BeGa2Se4 [I-4]
functional: r2SCAN+rVV10
magnetization M: 0.00 μB/atom

MnHfTi4O12 [Cmmm]
functional: r2SCAN+U
D_calc: 5.36 g/cm^3
energy relative to competing phases: 38 meV/atom

Y2Ni2Sn [Immm], (013) surface, no spin
functional: r2SCAN meta-GGA
work function φ: 3.56 eV

Ni17V12O48 [C2/m]
functional: r2SCAN+U
bulk modulus: 134 GPa